Crystal & Space group & Case & Method & Remark & Result \\
\hline
CsTlTeSe$_2$ & C2/m & - & r2SCAN+SOC & - & calculated VBM–CBM gap 0.00 eV \\
La4Ag3Sn & I4/mmm & Bi substituting for Sn, 1 in 4 & r2SCAN & - & DOS near E$_F$ (about ±0.4 eV) 0.972 states/eV per atom \\
potassium thallium silver hydride (KTl$_2$AgH$_4$) & Imm2 & - & r2SCAN & - & volume 18.9 Å³/atom \\
RuCu intermetallic & - & (11$\bar{2}$0) surface slab, around 8 angstroms thick, outermost ruthenium swapped out for manganese & LDA & - & vacuum work function 4.04 eV \\
CdAlAsSe & R3m & Hg$_{Al}$, 1-in-7 replacement & PET-OMat-S+D3(BJ) (machine-learned potential) & - & ΔE$_{sub}$ 1.56 eV \\
Sc$_3$AgZn$_8$ intermetallic & P3m1 & - & HSE06 & - & volume 16.7 Å³/atom \\
Ca$_2$Mg$_5$Y intermetallic & I4/mmm & (100) surface, d$_{slab}$ = 13.3 Å & MGGAC & - & vacuum work function 3.29 eV \\
AgHg2InTe4 & I-42m & Bi substituting for Te, 1 in 16 & GAM & doubtful & net spin magnetization integrated over the cell 0.489 Bohr magnetons; largest local magnetic moment (spin contribution) 0.078 Bohr magnetons \\
Hf$_3$Pd$_4$ intermetallic & R$\bar{3}$ & Mo$_{Hf}$, 1-in-12 replacement & HSE06 & - & DOS near E$_F$ (about ±0.4 eV) 0.443 states/eV per atom \\
LiCu$_3$AgZn$_4$ intermetallic & Imm2 & - & LDA & doubtful: it includes the strain energy of another functional's geometry & E$_{mix}$ (ref. LiAg$_4$Zn$_4$ and LiCu$_4$Zn$_4$, both I4/mmm) 16.87 meV/atom \\
RuRhCoAl & P3m1 & - & r2SCAN+rVV10 & - & DOS near E$_F$ (about ±0.2 eV) 0.577 states/eV per atom; average v$_F$ 4.220 10⁵ m/s; DOS spin polarization near E$_F$ -17.05 %; largest local magnetic moment (spin contribution) 2.123 Bohr magnetons \\
VGa$_3$ intermetallic & I4/mmm & (100) surface, d$_{slab}$ = 5.5 Å & HSE06 & - & calculated VBM–CBM gap 0.00 eV \\
CsCl-type TiRu & - & Mn$_{Ru}$, 1-in-16 replacement & PBEsol & doubtful & ΔE$_{sub}$ 0.73 eV \\
Ta$_2$MoCo intermetallic & P4/mmm & (110) surface, d$_{slab}$ = 6.7 Å & EAM (force field) & - & surface formation energy 2.16 J m⁻² \\
(100)-oriented CaYSe$_2$F surface & P4/nmm & d$_{slab}$ = 4.0 Å & r2SCAN+D3(BJ)-ATM & - & CBM depth below vacuum 3.50 eV \\
Fe$_6$IrSn intermetallic & C2/m & - & HSE06 & - & volume 13.8 Å³/atom \\